DFT results

At the r2SCAN+rVV10 level, rhombohedral Cs3Mo2I9 (R3m) shows a ΔHf of -1.0 eV/atom.